formula  system  functional  remark  result
amorphous Si₃N₄ surface with 4.3 NH₂ nm⁻² and 4.3 NH nm⁻²  reaction N-H* + Ru(cymene)(chd) → N-Ru(cymene)(chd·H)* (Ru(cymene)(chd) = (1,3-cyclohexadiene)(p-cymene)ruthenium), 1.16 nm² cell, gas at 10 Pa  transition-state theory on ωB97M-V//r2SCAN+rVV10  r2SCAN+rVV10 missed its lab check on sticking probabilities; a lower path may exist; crowded by its periodic images; its edge-sharing tetrahedra may be unusually reactive; one patch of a glass that a learned potential made; the product can fall back, so it assumes a further step that takes 1 s; the slab has a lower form  log10 of the net rate per site in s⁻¹, ignoring competing reactions (150 °C) -15.2; log10 of the net rate per site in s⁻¹, ignoring competing reactions (250 °C) -15.2; log10 of the net rate per site in s⁻¹, ignoring competing reactions (350 °C) -15.1; log10 of the net rate per site in s⁻¹, ignoring competing reactions (450 °C) -15.1
bare Mo(110)  reaction Mo(NMe2)4 → Mo(NMe2)3* + NMe2* (Mo(NMe2)4 = tetrakis(dimethylamido)molybdenum) at a full inhibitor layer of acetic acid (bound by AcOH → C2H3O* + O* + ½ H2; 3.9 per nm²), less one molecule per cell,, 1.54 nm² cell, gas at 10 Pa  transition-state theory on rev-vdW-DF2//r2SCAN+rVV10  not checked against measurements; each molecule is taken to wait as the bound ion; its electronic state is in doubt; the adsorbed precursor is ionized, so this holds only at about one per cell; the product can fall back, so it assumes a further step that takes 1 s; with estimated vibrations  log10 of the net rate per site in s⁻¹, ignoring competing reactions (150 °C) 0.9; log10 of the net rate per site in s⁻¹, ignoring competing reactions (250 °C) -1.4; log10 of the net rate per site in s⁻¹, ignoring competing reactions (350 °C) -3.9
methylated amorphous SiO₂ with 2.8 Si-CH₃/nm² and 1.4 OH/nm² (model of SiOCH)  reaction O-H* + TaCl5 → O-TaCl4* + HCl at a full inhibitor layer of (dimethylamino)trimethylsilane (bound by SiMe3(NMe2) + H* → SiC3H9* + C2H7N; 0.7 per nm²), 1.45 nm² cell, gas at 10 Pa  transition-state theory on r2SCAN+rVV10  not checked against measurements; one patch of a glass that a learned potential made; the slab may have a lower form; with estimated vibrations  log10 of the net rate per site in s⁻¹, ignoring competing reactions (250 °C) -14.6; log10 of the net rate per site in s⁻¹, ignoring competing reactions (400 °C) -11.5; log10 of the net rate per site in s⁻¹, ignoring competing reactions (550 °C) -9.5
bare (0001) face of ruthenium  reaction RuO4 → RuO3* + O* at a full inhibitor layer of pyridine (bound by pyridine → pyridine*; 2.5 per nm²), less one molecule per cell,, 1.57 nm² cell, gas at 10 Pa  transition-state theory on r2SCAN+rVV10  not checked against measurements; from a constrained structure, not a true saddle; with estimated vibrations  log10 of the net rate per site in s⁻¹, ignoring competing reactions (150 °C) 4.3; log10 of the net rate per site in s⁻¹, ignoring competing reactions (250 °C) 4.3; log10 of the net rate per site in s⁻¹, ignoring competing reactions (350 °C) 4.2
amorphous HfO2 with 6.7 OH per nm²  reaction O-H* + MoO2Cl2 → O-MoO2Cl* + HCl at a full inhibitor layer of butylphosphonic acid (bound by BuPO3H2 + OH* → PC4H10O3* + H2O; 3.3 per nm²), less one molecule per cell,, 1.19 nm² cell, gas at 10 Pa  transition-state theory on HSE06-D3(BJ)//r2SCAN+rVV10  not checked against measurements; one patch of a glass that a learned potential made; with estimated vibrations  log10 of the net rate per site in s⁻¹, ignoring competing reactions (250 °C) 2.3; log10 of the net rate per site in s⁻¹, ignoring competing reactions (400 °C) 1.6; log10 of the net rate per site in s⁻¹, ignoring competing reactions (550 °C) 1.1
bare (110) face of tungsten  reaction HfCp2Me2 → Hf(C5H5)2Me* + Me* (HfCp2Me2 = bis(cyclopentadienyl)dimethylhafnium) at a full inhibitor layer of butanal (bound by butanal → C4H7O* + ½ H2; 4.0 per nm²), less one molecule per cell,, 1.48 nm² cell, gas at 10 Pa  transition-state theory on rev-vdW-DF2//r2SCAN+rVV10  not checked against measurements; a higher saddle may lie on the way; from a constrained structure, not a true saddle; other bonds change too; the inhibitors move aside, over an unknown barrier; the top may be a constrained point on the way into the layer; with estimated vibrations  log10 of the net rate per site in s⁻¹, ignoring competing reactions (150 °C) 0.3; log10 of the net rate per site in s⁻¹, ignoring competing reactions (250 °C) -0.2; log10 of the net rate per site in s⁻¹, ignoring competing reactions (350 °C) -2.1
amorphous Al2O3 with 7.2 OH per nm²  reaction MoCl5 → MoCl4* + Cl* at a full inhibitor layer of benzotriazole (bound by benzotriazole + OH* → C6H4N3* + H2O; 3.6 per nm²), 1.11 nm² cell, gas at 10 Pa  transition-state theory on HSE06-D3(BJ)//r2SCAN+rVV10  not checked against measurements; a structure isn't fully relaxed; from a constrained structure, not a true saddle; one patch of a glass that a learned potential made; the final products' energy is unknown; the slab has a lower form; the top may be a constrained point on the way into the layer; with estimated vibrations  log10 of the net rate per site in s⁻¹, ignoring competing reactions (250 °C) -30.7; log10 of the net rate per site in s⁻¹, ignoring competing reactions (400 °C) -24.4; log10 of the net rate per site in s⁻¹, ignoring competing reactions (550 °C) -20.4
hydroxylated monoclinic ZrO2(-111), with 4.5 bridging OH per nm²  reaction O-H* + Hf(NMe2)4 → O-Hf(NMe2)3* + HNMe2 (Hf(NMe2)4 = tetrakis(dimethylamido)hafnium) at a full inhibitor layer of trimethoxy(propyl)silane (bound by Si(nPr)(OMe)3 + H* → SiC5H13O2* + CH4O; 2.3 per nm²), 1.33 nm² cell, gas at 10 Pa  transition-state theory on HSE06-D3(BJ)//r2SCAN+rVV10  not checked against measurements; from a constrained structure, not a true saddle; the final products' energy is unknown; with estimated vibrations  log10 of the net rate per site in s⁻¹, ignoring competing reactions (150 °C) -46.0; log10 of the net rate per site in s⁻¹, ignoring competing reactions (250 °C) -38.8; log10 of the net rate per site in s⁻¹, ignoring competing reactions (350 °C) -33.9
pristine (100) surface of TiN  reaction Ru(dmbd)(CO)3 → Ru(CO)3* + dmbd* (Ru(dmbd)(CO)3 = tricarbonyl(2,3-dimethylbutadiene)ruthenium) at a full inhibitor layer of acetylacetone (enol) (bound by Hacac → C5H7O2* + ½ H2; 3.4 per nm²), less one molecule per cell,, 1.78 nm² cell, gas at 10 Pa  transition-state theory on optB88-vdW//r2SCAN+rVV10  not checked against measurements; from a constrained structure, not a true saddle; its electronic state is in doubt; the final products' energy is unknown; with estimated vibrations  log10 of the net rate per site in s⁻¹, ignoring competing reactions (150 °C) -29.5; log10 of the net rate per site in s⁻¹, ignoring competing reactions (250 °C) -24.5; log10 of the net rate per site in s⁻¹, ignoring competing reactions (350 °C) -21.1
bare (111) face of copper  reaction HfCl4 → HfCl3* + Cl* at a full inhibitor layer of butanethiol (bound by BuSH → C4H9S* + ½ H2; 6.1 per nm²), 1.48 nm² cell, gas at 10 Pa  transition-state theory on r2SCAN+rVV10  not checked against measurements; a higher saddle may lie on the way; a product has no bond to the surface, and might desorb; an inhibitor lifts off the surface, over an unknown barrier; includes a rearrangement of the surface; the inhibitors move aside, over an unknown barrier; with estimated vibrations  log10 of the net rate per site in s⁻¹, ignoring competing reactions (150 °C) -22.8; log10 of the net rate per site in s⁻¹, ignoring competing reactions (250 °C) -18.4; log10 of the net rate per site in s⁻¹, ignoring competing reactions (350 °C) -15.7
amorphous WO3 with 4.1 OH per nm² (a model of tungsten's native oxide)  reaction O-H* + MoCl5 → O-MoCl4* + HCl at a full inhibitor layer of butanethiol (bound by BuSH + OH* → C4H9S* + H2O; 4.1 per nm²), less one molecule per cell,, 1.46 nm² cell, gas at 10 Pa  transition-state theory on HSE06-D3(BJ)//r2SCAN+rVV10  not checked against measurements; a structure isn't fully relaxed; from a constrained structure, not a true saddle; one patch of a glass that a learned potential made; the constraint may raise the top; the true top may be higher; with estimated vibrations  log10 of the net rate per site in s⁻¹, ignoring competing reactions (250 °C) 1.3; log10 of the net rate per site in s⁻¹, ignoring competing reactions (400 °C) 1.5; log10 of the net rate per site in s⁻¹, ignoring competing reactions (550 °C) 1.2
amorphous TiO₂ with 4.1×10¹⁴ OH/cm²  reaction O-H* + Ru(EtCp)(NC4H4) → O-Ru(EtCp)* + pyrrole (Ru(EtCp)(NC4H4) = (ethylcyclopentadienyl)(pyrrolyl)ruthenium), 1.46 nm² cell, gas at 10 Pa  transition-state theory on rev-vdW-DF2//r2SCAN+rVV10  this method missed its lab check on sticking probabilities; one patch of a glass that a learned potential made; with estimated vibrations  log10 of the net rate per site in s⁻¹, ignoring competing reactions (150 °C) 2.0; log10 of the net rate per site in s⁻¹, ignoring competing reactions (250 °C) 3.0; log10 of the net rate per site in s⁻¹, ignoring competing reactions (350 °C) 2.3; log10 of the net rate per site in s⁻¹, ignoring competing reactions (450 °C) 1.7
hydroxylated (0001) surface of hexagonal La₂O₃ with 10.0 OH groups per nm²  reaction HfCl4 → HfCl3* + Cl*, 1.20 nm² cell, gas at 10 Pa  transition-state theory on ωB97M-V//r2SCAN+rVV10  r2SCAN+rVV10 missed its lab check on sticking probabilities; includes a rearrangement of the surface; other bonds change too; the product can fall back, so it assumes a further step that takes 1 s; the slab has a lower form; the surface has many forms, and lower ones may exist  log10 of the net rate per site in s⁻¹, ignoring competing reactions (150 °C) 3.5; log10 of the net rate per site in s⁻¹, ignoring competing reactions (250 °C) 3.1; log10 of the net rate per site in s⁻¹, ignoring competing reactions (350 °C) 2.8; log10 of the net rate per site in s⁻¹, ignoring competing reactions (450 °C) 2.6
amorphous Ta₂O₅ with 4.7×10¹⁴ OH/cm²  reaction O-H* + MoO2Cl2 → O-MoO2Cl* + HCl at a full inhibitor layer of trimethoxy(propyl)silane (bound by Si(nPr)(OMe)3 + H* → SiC5H13O2* + CH4O; 1.6 per nm²), 1.27 nm² cell, gas at 10 Pa  transition-state theory on r2SCAN+rVV10  not checked against measurements; one patch of a glass that a learned potential made; the slab has a lower form; with estimated vibrations  log10 of the net rate per site in s⁻¹, ignoring competing reactions (250 °C) 2.3; log10 of the net rate per site in s⁻¹, ignoring competing reactions (400 °C) 1.6; log10 of the net rate per site in s⁻¹, ignoring competing reactions (550 °C) 1.2
amorphous MoO3 with 4.1 OH per nm² (a model of molybdenum's native oxide)  reaction O-[C3H9Si]* + Hf(NMe2)4 → O-Hf(NMe2)3* + [C3H9Si]NMe2 (Hf(NMe2)4 = tetrakis(dimethylamido)hafnium) at a full inhibitor layer of (dimethylamino)trimethylsilane (bound by SiMe3(NMe2) + H* → SiC3H9* + C2H7N; 2.7 per nm²), 1.46 nm² cell, gas at 10 Pa  transition-state theory on HSE06-D3(BJ)//r2SCAN+rVV10  not checked against measurements; a structure isn't fully relaxed; from a constrained structure, not a true saddle; its electronic state is in doubt; one patch of a glass that a learned potential made; with estimated vibrations  log10 of the net rate per site in s⁻¹, ignoring competing reactions (150 °C) -24.5; log10 of the net rate per site in s⁻¹, ignoring competing reactions (250 °C) -20.5; log10 of the net rate per site in s⁻¹, ignoring competing reactions (350 °C) -17.8
Cu native-oxide surrogate, Cu₂O(100) with 5.6 bridging OH per square nanometer  reaction C4H12NOSi* + H* → C4H13NOSi at a full inhibitor layer of bis(dimethylamino)dimethylsilane (bound by SiMe2(NMe2)2 + H* → SiC4H12N* + C2H7N; 1.4 per nm²), 1.43 nm² cell  transition-state theory on optB88-vdW//r2SCAN+rVV10  r2SCAN+rVV10 missed its lab check on layers' densities and losses; a higher saddle may lie on the way; its electronic state is in doubt; the saddle may be that of another motion  log10 of the net rate per site in s⁻¹, ignoring competing reactions (150 °C) -21.5; log10 of the net rate per site in s⁻¹, ignoring competing reactions (250 °C) -13.7; log10 of the net rate per site in s⁻¹, ignoring competing reactions (350 °C) -8.4; log10 of the net rate per site in s⁻¹, ignoring competing reactions (450 °C) -4.6